Compound  Symmetry  Theory  Incompressibility [GPa]
AuFe4Ta  #216  MACE-MPA-0 (machine-learned potential)  192